Calculated properties

Tl-doped ZnO (P63mc, 1.39% of Zn sites substituted, 5.9×10²⁰ cm⁻³), periodic array of neutral dopants, at the undoped r2SCAN lattice, no spin-orbit coupling by TASK on r²SCAN geometries (remark: not checked against measurements; its carriers are neither clearly free nor bound) => calculated Tl s in-gap level position (majority spin, mean) relative to the valence band maximum 1.58 eV, calculated bottom of the Tl s in-gap level in the majority-spin channel, referenced to the valence band maximum 1.36 eV, calculated upper band edge of the in-gap Tl s level (majority spin) above the VB edge 1.64 eV, occupation of the Tl s level in the gap, majority spin 99 %, Tl character of the majority-spin Tl s level in the band gap 34 %